Simulation summary

[RPBE-D3//r2SCAN+rVV10] RuCp2 adsorbed on α-cristobalite SiO2(101) with 4.9 OCH3 per nm², 0.61 intact molecules per nm² (remark: not checked against measurements; distant slab atoms move, so it may depend on the cell's size): adsorbate binding energy Eb (more negative = stronger binding) = -0.55 eV
[r2SCAN molecular dynamics] initially bare Si(100), with buckled dimers (p(2×2)), after adding 13.5 F per nm², one impact of a neutral 5 eV Cl atom, incident along the normal, aimed at a point 0.1 Å from the highest Si atom, on a line that passes 1.30 Å from F 0.8 Å above the top and 1.50 Å from F 0.6 Å above the top, slab at 0 K, depths below the host's highest atom, negative above it (remark: one trajectory, not a mean): total kinetic energy of the slab atoms after 1.3 fs = 0.00 eV, total kinetic energy of the slab atoms after 13.2 fs = 0.01 eV, total kinetic energy of the slab atoms after 25.1 fs = 0.13 eV, total kinetic energy of the slab atoms after 42.4 fs = 2.54 eV, total kinetic energy of the slab atoms after 44.7 fs = 2.89 eV, total kinetic energy of the slab atoms after 74.3 fs = 2.03 eV
[RPBE on r2SCAN+rVV10 geometries] polar Pca2_1 Hf₀.₅Zr₀.₅O₂(001) slab between the (110) faces of two molybdenum electrodes shorted together, 8 cation planes thick, ordered alloy, bcc Mo strained to fit the film, abrupt single-domain model, polarization counted from cubic fluorite, with Zr in place of all the outermost cations at its top interface, polarized toward the top interface (remark: not checked against measurements): top-interface n-type SBH change from its stoichiometric value = 0.66 eV
[ωB97X-D3(BJ)] gaseous MgCp2(NH3)⁺, doublet, cation of: amminebis(cyclopentadienyl)magnesium: Mg partial atomic charge (Hirshfeld) = 0.51 e, least positive Hirshfeld charge on one cyclopentadienyl ligand = -0.12 e, most positive Hirshfeld charge on one cyclopentadienyl ligand = 0.34 e, partial charge carried by the NH₃ ligand in the Hirshfeld scheme = 0.27 e, net Hirshfeld spin population at the Mg site = 0.02, lowest Hirshfeld spin population on one cyclopentadienyl ligand = 0.10
[PBE0-D3(BJ)//ωB97X-D3(BJ)] gas-phase ligand exchange Co(tmeda)Cl2 + Al(C2H5)3 → Co(tmeda)(C2H5)Cl + Al(C2H5)2Cl, tmeda: tetramethylethylenediamine (remark: not checked against measurements): enthalpy of reaction at 298 K = 26.3 kJ/mol
[RPBE on rescaled r2SCAN geometries] Mo3Al (Pm-3n), C trapped at a vacancy of Al, C next to 6 Mo (remark: not checked against measurements): binding energy of interstitial carbon to the vacancy excluding ZPE (positive for attraction) = 1.75 eV, vacancy trap binding energy for the carbon interstitial (attraction positive, r2SCAN ZPVE included) = 1.80 eV
[HSE06 on r2SCAN geometries] amorphous In-Ga mixed oxide with a molar In-to-Ga ratio of 1:1, In atom (bonded to 6 O; 3.24 Å from the defect) at interstitial H (charge -1; as a hydroxyl; nearest metals Ga at 2.4 Å, In at 2.5 Å, In at 2.6 Å, Ga at 3.1 Å and In at 3.2 Å) (remark: such values missed their lab check, which had only other elements; a learned potential made the glass; metals trap two of the electrons, and in HSE06 such forms are almost never as stable as charge +1; includes a lasting rearrangement of the glass): ¹¹⁵In nuclear quadrupole coupling constant (C_Q) = 313 MHz
[transition-state theory with Eckart tunneling on r2SCAN-D4//ωB97X-D3(BJ)] homogeneous gas reaction in which SiHCl(CH₃)₂ and AlH₃ swap ligands to yield SiH₂ClCH₃ and AlH₂(CH₃) (remark: not checked against measurements): log10 of the bimolecular rate constant in cm³/(molecule·s) at 100 °C (high-pressure limit) = -23.7, log10 of the bimolecular rate constant in cm³/(molecule·s) at 200 °C (high-pressure limit) = -21.7, log10 of the bimolecular rate constant in cm³/(molecule·s) at 300 °C (high-pressure limit) = -20.4, log10 of the bimolecular rate constant in cm³/(molecule·s) at 400 °C (high-pressure limit) = -19.4
[r2SCAN+rVV10 with HSE06 band edges] ZnMgSe₂ (P-4m2), point defect Bi_{Se}, ordered alloy, under the most favorable growth conditions for the defect, Δμ_Bi = 0 eV and Δμ_Se = -1.66 eV relative to the elemental phases (remark: not checked against measurements): defect formation energy at the valence band maximum (q = +2) = 0.64 eV, defect formation energy at the valence band maximum (q = +1) = 0.91 eV, defect formation energy at the valence band maximum (q = 0) = 1.91 eV, defect formation energy at the valence band maximum (q = -1) = 3.74 eV, formation energy with the Fermi level at midgap = 1.91 eV
[harmonic transition-state theory on RPBE//rev-vdW-DF2] the reaction Ni(Me-amd)2* → Ni(CH3NC(CH3)NCH2)(Me-amd)* + H* on Ni/Si-terminated NiSi(111) precovered with 3.9 I per nm², 1.54 nm² cell, Me-amd: N,N'-dimethylacetamidinate (remark: the barrier may be far too high, as the path may not begin at the reactant's lowest pose; the layer rearranges into a higher form than its reference, and a lower one may exist; may be too fast, as any rise to the separated fragments isn't counted): log10(sr) at 300 °C, with sr the reactive sticking coefficient without blocking by the layer = -19.5
[transition-state theory on rev-vdW-DF2//r2SCAN+rVV10] bare α-Al2O3(0001), reaction SiCl4 → SiCl3* + Cl* (dissociative adsorption), 1.37 nm² surface cell (remark: r2SCAN+rVV10 missed its lab check on barriers): log10(k/s⁻¹) from the adsorbed state at 300 °C = 6.6, log10(k/s⁻¹) from the adsorbed state at 400 °C = 7.4
[DD-PBE0 on HSE06 geometries] wurtzite aluminum nitride (P6₃mc), nearest-neighbor Ga_{Al}–Ti_{Al} pair, charge 0, spin 1/2, about C1 symmetry, nucleus: Al with 4 N at 1.87 to 1.90 Å, 3.15 Å from the atom with the most spin: ²⁷Al quadrupolar coupling constant = 1.80 MHz, net spin within the atom's Voronoi cell = 0.004 electrons
[HSE] cubic boron nitride, nearest-neighbor V_{B}–Hᵢ pair, charge +1, spin 3/2, about C3v symmetry, nucleus: N with 4 B at 1.57 Å, 2.41 Å from the atom with the most spin, mean of 3 alike (remark: a state with opposed spins is lower; not HSE06's ground state): local p-channel spin population (PAW-sphere projection) = 0.048 electrons
[optB86b-vdW on r2SCAN geometries] TiN (Fm-3m), Rh on Ti's site (remark: not checked against measurements): solution energy of Rh relative to bulk Rh and bulk Ti = 5.96 eV
[transition-state theory on PBEsol with r2SCAN+rVV10's prefactor] one sodium atom adsorbed on a graphene sheet (remark: the same calculation in r2SCAN+rVV10 missed its lab check on barriers): per-path rate constant for hopping in the lowest-barrier direction at 25 °C = 1.5e+11 s⁻¹, per-path rate constant for hopping in the lowest-barrier direction at 100 °C = 3.3e+11 s⁻¹
[r²SCAN] H at an interstitial site in amorphous Sn-Zn oxide (Sn:Zn = 2:1 at. ratio), charge -1, hydroxyl O bonded to Zn at 2.14 Å and Sn at 2.15 and 2.40 Å, next O at 1.84 Å from H (remark: a learned potential made the glass; this method's wavenumbers just missed their lab check): harmonic wavenumber of the O–H stretching mode = 3300 cm^-1, r(O–H) = 0.989 Å, net Bader charge of H = 0.62 e
[transition-state theory with Eckart tunneling on r2SCAN-D4//ωB97X-D3(BJ)] gas-phase reaction Hf(OH)₃I + H₂O → Hf(OH)₄ + HI (remark: the same calculation in ωB97M-V missed its lab check on rates): log10 of the bimolecular rate constant in cm³/(molecule·s) at 100 °C (high-pressure limit) = -14.9, log10 of the bimolecular rate constant in cm³/(molecule·s) at 200 °C (high-pressure limit) = -14.5, log10 of the bimolecular rate constant in cm³/(molecule·s) at 300 °C (high-pressure limit) = -14.2, log10 of the bimolecular rate constant in cm³/(molecule·s) at 400 °C (high-pressure limit) = -14.0
[r2SCAN on HSE06 geometries] monoclinic hafnium dioxide, point defect Irᵢ, charge 0, spin 1/2, about C1 symmetry, nucleus: Ir with 4 O at 2.07 to 2.47 Å and 4 Hf at 2.51 to 2.83 Å, part of the defect and with the most spin (remark: transition-metal guests' couplings missed their lab check; this charge is never the stable one; the orbital term is left out, and may be large; the isotropic part lacks core polarization; in a test radical the isotropic part was over 25% off the all-electron value): anisotropic ¹⁹³Ir hyperfine constant b (A∥ = a + 2b) = -12.8 MHz
[r2SCAN+rVV10] pristine Co(0001), Si atom (bonded to 3 Co of the surface) of reacted SiI4 (split into Si (on Co) and 4 × I (on Co)), adsorbed at an areal density of 1.19/nm² (remark: other products may be lower): length of the shortest bond from silicon to surface cobalt = 2.25 Å, d_max(Si–Co_surf) = 2.34 Å, height relative to the topmost heavy atom of the surface before adsorption = 1.9 Å
[harmonic transition-state theory on rev-vdW-DF2] HfSi(210) surface step from HfBr₄* + H* to HfBr₃* + HBr* (reaction on the Si-terminated slab, bulk cell b < c < a) (remark: this method missed its lab check on barriers; the saddle is only one stage's, and another may be higher; DFT didn't follow the whole path): log10 of the forward reaction rate per site in s⁻¹ at unit coverages and 200 °C = -7.4, log10 of the forward reaction rate per site in s⁻¹ at unit coverages and 300 °C = -3.7, log10 of the forward reaction rate per site in s⁻¹ at unit coverages and 400 °C = -1.1, common logarithm of the rate constant of the back reaction in s⁻¹ per site, at 300 °C and unit coverages = 7.6
[r2SCAN+rVV10] clean 2×1-reconstructed Ge(001) surface, band of the wag of SiH2 bonded to C and Ge (mixed with the rock of CH3 bonded to Si; Si-C stretch of CH3 bonded to Si; one mode per cell) at the reacting site after the step SiH3CH3(g) → SiH2CH3* + H* (at the two atoms of one dimer (bare Ge and bare Ge)), 2.6 nm² supercell (remark: the product may have lower forms): harmonic vibrational frequency = 668 cm^-1, harmonic frequency of the deuterated isotopologue (D replacing H) = 491 cm^-1
[LAK with a full core hole on r2SCAN geometries] InGaZnO₄ (amorphous, low density, 5.53 g/cm³), O atom (neighbours Ga at 1.82 Å (which has 4 O), Ga at 1.89 Å (5 O), Zn at 2.01 Å (5 O)), quenched, defect-free, sample ID 6, 1 eV broadening applied, energy calibrant: measured ZnO peak (remark: not checked against measurements; a learned potential made the glass): O K-edge XAS cross section at the maximum of the sole peak = 1.21 Mb
[HSE] monoclinic ZrO2 (P21/c), Si on Zr's site next to Y on Zr's site, in its lowest form at each charge (remark: not checked against measurements): formation enthalpy change ΔHf of the defect (q = -1, EF = E_VBM) at -1.5% hydrostatic volumetric strain = 193 meV, formation enthalpy change ΔHf of the defect (q = -1, EF = E_VBM) at +1.5% hydrostatic volumetric strain = -172 meV, change in defect formation energy at -2% biaxial strain in the (001) plane for charge state -1, with the Fermi level at the VBM = -56 meV, change in defect formation energy at +2% biaxial strain in the (001) plane for charge state -1, with the Fermi level at the VBM = -106 meV, change in defect formation energy at -1% strain under uniaxial stress along [100], charge state -1, Fermi level at the VBM = 51 meV, change in defect formation energy at +1% strain under uniaxial stress along [100], charge state -1, Fermi level at the VBM = -49 meV
[r2SCAN-D4//ωB97X-D3(BJ)] gas-phase abstraction Ni(Me-amd)2 + OH → Ni(CH3NC(CH2)NCH3)(Me-amd) + H2O, Me-amd: N,N'-dimethylacetamidinate (remark: the same calculation in ωB97M-V missed its lab check on transition metals' reaction enthalpies): enthalpy of reaction at 298 K = -106.4 kJ/mol
[GGA-PBEsol] Ir (Fm-3m), randomly placed As atoms on Ir sites, 2.9 per 100 lattice sites: typical spacing from one arsenic atom to the closest other arsenic atom = 4.51 Å, typical dNN(As→Ir) = 2.68 Å, typical spacing from one iridium atom to the closest other iridium atom = 2.70 Å
[HSE06 on r2SCAN geometries] amorphous Ga-Zn mixed oxide with a molar Ga-to-Zn ratio of 5:1, O atom (bonded to 1 Ga and 2 Zn; 3.21 Å from the defect) at an O vacancy (charge 0; the missing O was bonded to 3 Ga; nearest metals Ga at 1.5 Å, Ga at 1.8 Å, Ga at 2.4 Å, Zn at 3.2 Å and Ga at 3.5 Å) (remark: such values missed their lab check; a learned potential made the glass): C_Q (e²qQ/h) of ¹⁷O = 6.08 MHz
[HSE] cubic boron arsenide, point defect Bi_{B}, minimum-energy configuration at every charge state (remark: not checked against measurements): CTL (+2/+1) referenced to the valence band edge, cell volume changed hydrostatically by -1.5% = 0.598 eV, CTL (+2/+1) referenced to the valence band edge, cell volume changed hydrostatically by +1.5% = 0.595 eV, charge transition level ε(+2/+1) relative to the VBM at -2% biaxial strain in the (001) plane, most favorable defect orientation = 0.478 eV, charge transition level ε(+2/+1) relative to the VBM at +2% biaxial strain in the (001) plane, most favorable defect orientation = 0.388 eV, Fermi level above EV at which the stable charge state changes between +2 and +1, for the lowest-energy defect orientation at -1% strain under uniaxial stress along [110] = 0.519 eV, Fermi level above EV at which the stable charge state changes between +2 and +1, for the lowest-energy defect orientation at +1% strain under uniaxial stress along [110] = 0.538 eV
[rev-vdW-DF2] reaction Rh(C2H4)2(Cp)* → Rh(cyclo[CCHCHCHCH])(C2H4)2* + H* on Rh(211) precovered with 1.7 (Cp) per nm², 1.78 nm² surface supercell (remark: this method missed its lab check on clean surfaces' barriers; the layer rearranges into a higher form than its reference, and a lower one may exist; an adsorbate's ring lies on the surface, and has nearly left its metal; an adsorbed state may be short-lived; the search may have missed a lower arrangement of the layer): forward activation barrier from the adsorbed reactant = 0.79 eV
[optB86b-vdW on r2SCAN geometries] rhodium aluminide (Pm-3m), point defect Cd_{Al}, chemical potentials bounded by the elemental phases or spontaneous vacancy formation, competing compounds not considered (remark: not checked against measurements): Cd impurity formation energy in the Rh-rich limit, referenced to bulk Cd = -0.07 eV, Cd impurity formation energy in the Al-rich limit, referenced to bulk Cd = 1.66 eV
[HSE06-D3(BJ)//r2SCAN+rVV10] amorphous Si₃N₄ with NH₂ and NH surface densities of 4.3 and 4.3 nm⁻², etch step (*N)2(*NH)Si(NH2) + HF(g) + H2O(g) → (*N)2(*NH)SiF + H2O(g) + NH3(g) (HF replacing NH2, with H2O as the proton's relay), reacting Si initially has N nearest neighbors at 1.71, 1.71, 1.81 and 1.85 Å and loses its bond to the one at 1.71 Å, 1.16 nm² cell (remark: not checked against measurements; its edge-sharing tetrahedra may be unusually reactive; one patch of a glass that a learned potential made; one site of one small amorphous model; the surface is metastable, as it has a lower form): reaction energy ΔEr (free reactants → free products) = -0.89 eV, energy of the adsorbed products relative to the separated reactants = -1.86 eV, energy cost of releasing both volatile products from the surface into the gas phase = 0.97 eV
[r2SCAN+rVV10] antipolar o-Hf₀.₅Zr₀.₅O₂ (Pbca) with 3.12% Mg cation substitution compensated by 1.56% vacancies on the O sublattice, +3% biaxial strain relative to the polar phase's (001) plane, lowest-energy orientation for this phase, one Zr₁₆Hf₁₅MgO₆₃ SQS cell (remark: not checked against measurements): energy above the polar Pca2_1 film = -28.6 meV per formula unit
[harmonic transition-state theory on r2SCAN+rVV10//rev-vdW-DF2] reaction Ru(C6H6)(chd)* → Ru(chd)* + C6H6* on Ru(10-15) precovered with 5.9 CO per nm², 1.69 nm² cell, chd: 1,3-cyclohexadiene (remark: the same calculation in rev-vdW-DF2 missed its lab check on clean surfaces' barriers; an adsorbate's ring lies on the surface, and has nearly left its metal; the barrier may be too high, as the path starts above the reactants' lowest state; may be too fast, as any rise to the separated fragments isn't counted): log10 of the forward rate constant in s⁻¹ at 200 °C = 6.3, log10 of the forward rate constant in s⁻¹ at 300 °C = 7.4, log10 of the forward rate constant in s⁻¹ at 400 °C = 8.3